DFT results

Ag1 Ba1 Zn2 (No. 160) by r2SCAN -> heat of formation -0.21 eV/atom
In5 Ni2 Y4 (No. 10) by r2SCAN -> heat of formation -0.55 eV/atom
Hf4 Mo1 Zr1 (No. 12) by r2SCAN -> heat of formation 0.02 eV/atom
Cl6 Cu1 K1 Sn1 (No. 163) by r²SCAN+rVV10 -> heat of formation -1.33 eV/atom